DFT results

Task: estimate the r²SCAN with a full core hole result for an O atom (of a hydroxyl; neighbours Zn at 2.03 Å (which has 4 O), Zn at 2.11 Å (4 O), Zn at 2.12 Å (4 O); H at 0.971 Å; 0.97 Å from the defect) at interstitial H (charge +1; as a hydroxyl; nearest metals Zn at 2.5 Å, Zn at 2.6 Å, Zn at 2.6 Å, In at 2.7 Å and In at 3.2 Å) in underdense amorphous InGaZnO₄ of density 5.24 g/cm³ (broadening of 1 eV, energy axis shifted so the ZnO peak matches experiment) (remark: not checked against measurements; a learned potential made the glass; includes a lasting rearrangement of the glass).
Answer: oxygen K-edge photoabsorption cross section at peak 1 of 2 1.34 Mb and O K-edge absorption cross section at the 2nd of 2 peaks 1.18 Mb